[r²SCAN+rVV10 with HSE06 band edges] Sr3P2O8(01-12) (R-3m)/GeTe(11-20) (R3m) heterojunction: valence band lineup (Sr3P2O8 measured from GeTe) = -3.48 eV, conduction band lineup (Sr3P2O8 measured from GeTe) = 3.34 eV
[r²SCAN+rVV10 with HSE06 band edges] LiCl(100) (Fm-3m)/BaSiF6(10-10) (R-3m) heterojunction: valence band lineup (LiCl measured from BaSiF6) = 2.41 eV, conduction band lineup (LiCl measured from BaSiF6) = -0.00839 eV